gaseous IrMe(CO)4⁻, doublet, anion of: tetracarbonyl(methyl)iridium by ωB97X-D3(BJ) -> min. Ir-C distance (centre to ligand) 1.909 angstrom, max. central atom-ligand distance d(Ir-C) 2.192 angstrom, smallest carbon–iridium–carbon angle 87 °, largest C–Ir–C bond angle 179 °
diamond cubic Si (Fd-3m), interstitial C next to interstitial H, net spin 0 μB at charge +1 and 1 μB at charge 0 by r²SCAN (remark: this method missed its lab check) -> (+/0) thermodynamic transition level above the valence band edge 0.31 eV, (+/0) thermodynamic transition level below the conduction band edge 0.46 eV